Compound & Symmetry & System & Method & b* (yellowness/blueness) & Chroma & Total solar absorptance of a smooth, flat surface [%] & Visible light transmission (VLT) at 200 nm film thickness [%] & Width of the hyperbolic energy window [eV] & Reflectivity difference ΔR between polarisations at λ = 555 nm [points] \\
\hline
Sc2SbBr2 & P-3m1 & wavelength: 555, thickness: 200 & PBEsol & -7 & 7 & 67 & 3 & 0.56 & 14 \\
Mo4O9F3 & R3 & wavelength: 555, thickness: 200 & r2SCAN & -6 & 29 & 58 & 6 & 0.00 & 0 \\
Ge3Te2Cl6 & P-3 & wavelength: 555, thickness: 200 & PBEsol & 16 & 17 & 71 & 4 & 0.10 & 6 \\